formula & symmetry & system & method & result \\
\hline
GaAlSeO6 & P-421m & - & DFT-LDA & theoretical band-gap energy 0.44 eV \\
SnPtS2Se2 & Pm & at 4 GPa & PBE+D3(BJ) & mean atomic volume 19.6 Å^3/atom \\
NbPtSe$_2$Te$_2$ & No. 156 & - & DFT (PBE) & density of states N(E) averaged over approximately E$_F$ ± 0.2 eV 0.500 states/eV per atom \\
Ti$_2$VTa$_2$C$_5$ & No. 166 & (0001) biaxial strain, ε$_∥$ = +1.5%, ε$_⊥$ = 0 & DFT (r2SCAN) & average nearest-neighbor distance 2.188 angstrom; shortest C–neighbor distance in the first coordination shell 2.150 angstrom; d$_{max}$ from C to its first coordination shell 2.230 angstrom \\